Calculated properties

Compound	Case	Theory	Wiberg bond order of the new Ga–F bond
GaSb model cluster Ga(OH)₂(H₂O)-SbH₂ at the second intermediate of its gallium–antimony bond cleavage by HF in aqueous medium	3 further explicit waters, etchant at 1 mol/L, a path on which the metal first binds the new group; at this point: with the bond broken and a new group other than water on the metal	ωB97M-V/SMD//B3LYP-D4	0.52